DFT results

formula, space group, method, incompressibility [GPa]
monoclinic Ga₂Al₅P₅As₂, "Cm, no. 8", GFN1-xTB (tight binding), 67
monoclinic SrCa₃Zn₄O₈, "Pm, no. 6", MACE-MPA-0 (machine-learned potential), 72